## orthorhombic Ir2Te5 (Pnnm, orthorhombic)
r2SCAN+rVV10 results
crystal density: 9.77 g/cm3
decomposition energy (negative if stable): 46 meV/atom
cohesive energy Ec: 4.22 eV per atom
density of states at the Fermi energy: 0.57 per eV per atom

## orthorhombic Pt2SiS2 (Pbcn, orthorhombic)
r2SCAN results
G-modulus: 61 GPa
Young's modulus: 158 GPa

## hexagonal GeSi2As3 (P6_3/mcm, hexagonal)
r2SCAN+rVV10 results
enthalpy of formation: -0.08 eV per atom

## trigonal CuZnAsO4 (P3_1, trigonal)
r2SCAN+U results
crystal density: 4.48 g/cm3
decomposition energy (negative if stable): 82 meV/atom

## tetragonal ScZrNb4Cu3 (P4/nmm, tetragonal)
r2SCAN results
enthalpy of formation: -0.07 eV per atom

## rhombohedral CuIrO2 (R-3m, rhombohedral)
r2SCAN results
enthalpy of formation: -0.56 eV per atom

## Mg2NiO3 (Immm)
r2SCAN+U results
G-modulus: 127 GPa
Young's modulus: 308 GPa

## triclinic KMg3AlSi3O10(OH)2 (P1, triclinic)
r2SCAN results
enthalpy of formation: -2.81 eV per atom
observed: KMg3AlSi3O10(OH)2 (phlogopite, C2/m): formation enthalpy -6207.3 kJ/mol (298 K, from the elements, adjusted for consistency with phase equilibria)

## orthorhombic Y3Ru3Ga (Cmcm, orthorhombic)
r2SCAN results
crystal density: 7.35 g/cm3
decomposition energy (negative if stable): 15 meV/atom
cohesive energy Ec: 5.32 eV per atom
density of states at the Fermi energy: 0.61 per eV per atom

## orthorhombic TaW2B (Cmcm, orthorhombic)
r2SCAN results
magnetic moment per atom: 0.00 μ_B/atom

## InAl4As5 (I-4), (211) surface
r2SCAN+rVV10 results
γ_surf: 1.12 J m-2

## tetragonal Ti2RuO6 (P4_2/mnm, tetragonal)
HSE06, on the structure from r2SCAN, of the electrons alone, at long wavelengths results
refractive index n: 2.659
birefringence: 0.123

## trigonal La2YPo3 (P-3m1, trigonal)
r2SCAN results
B0: 53 GPa

## tetragonal CaBeO2 (I-42d, tetragonal)
r2SCAN results
G-modulus: 56 GPa
Young's modulus: 149 GPa

## orthorhombic CaPbTi2O6 (Pmn2_1, orthorhombic)
r2SCANh results
theoretical Eg^dir: 2.95 eV
theoretical band gap in the presence of spin-orbit coupling: 2.82 eV
crystal density: 6.23 g/cm3
decomposition energy (negative if stable): 36 meV/atom

## triclinic C7H12 (P-1, triclinic)
HSE06+D3 results
theoretical Eg: 4.39 eV